{"compound": "magnesium lithium tin sulfide (MgLi2SnS4)", "space_group": "P-42m, no. 111", "method": "SOGGA", "harmonic mean of the directional hole effective masses [m_0]": 0.690}
{"compound": "K2ZrBr5Cl", "space_group": "I4mm", "method": "r²SCAN", "remark": "doubtful", "harmonic mean of the directional hole effective masses [m_0]": 1.118}
{"compound": "Lu2Cu2SrPbS6", "space_group": "Amm2, no. 38", "system": "+0.75% uniaxial deformation along [100]", "method": "r²SCAN", "remark": "doubtful", "harmonic mean of the directional hole effective masses [m_0]": 1.361}
{"compound": "AgPbTeF", "space_group": "P4/nmm, no. 129", "method": "r²SCAN", "remark": "doubtful", "harmonic mean of the directional hole effective masses [m_0]": 0.706}
{"compound": "CsNa2VSe4", "space_group": "I-42m", "method": "DFT-LDA", "harmonic mean of the directional hole effective masses [m_0]": 1.065}
{"compound": "Al6BAs7", "space_group": "R3m", "method": "GGA-PBEsol", "harmonic mean of the directional hole effective masses [m_0]": 0.177}
{"compound": "In2Al3N5", "space_group": "C2/m", "system": "+1% biaxial strain in the (001) plane", "method": "r²SCAN", "harmonic mean of the directional hole effective masses [m_0]": 0.600, "strain energy per atom [meV atom⁻¹]": 2.407, "avg. in-plane stress (+ = tension) [GPa]": 3.952}
{"compound": "Ca8Te3SeF8", "space_group": "C2/m, no. 12", "system": "at the lattice parameters of Ca8Te3SeH8", "method": "r²SCAN", "remark": "doubtful", "harmonic mean of the directional hole effective masses [m_0]": 0.531}